Simulation summary

Q: What does r2SCAN+rVV10 give for amorphous Ge19Si16Sn15Te50 (remark: a learned potential made the glass)?
A: The mass density is 5.238 g/cm³, the Young's modulus E is 28.2 GPa, the average coordination number Z is 2.97, the mean bond length is 2.708 Å and the E_form is -0.0130 eV/atom.

Q: What does DFT-r2SCAN give for glassy Sc2O3-doped ZrO2 (9.3 mol% Sc2O3) (remark: a learned potential made the glass)?
A: The total dielectric constant (electronic + ionic) is 22.8.

Q: What does DFT-r2SCAN give for glassy Al2O3/ZrO2/Ta2O5-doped HfO2 (9.1 mol% Al2O3, 5.7 mol% ZrO2 and 4.5 mol% Ta2O5) (remark: a learned potential made the glass)?
A: The total dielectric constant (electronic + ionic) is 17.8.

Q: What does DFT-r2SCAN give for glassy GeO2-TiO2 (49 mol% TiO2, balance GeO2) (remark: a learned potential made the glass)?
A: The total dielectric constant (electronic + ionic) is 11.1.